Calculated properties

- clean m-HfO2(-111), Cl atom (in Cl4Nb; bonded to Nb, and to Hf of the surface; one of 3 alike) of reacted NbCl5 (split into Cl4Nb (on Hf and O) and Cl (on Hf)), coverage 0.76 per nm²: r²SCAN+rVV10 (remark: other products may be lower) d(Cl–Nb) 2.55 angstrom, adsorbate–substrate bond distance d(Cl–Hf) 2.84 angstrom, vertical distance above the highest heavy atom of the adsorbate-free surface 1.5 angstrom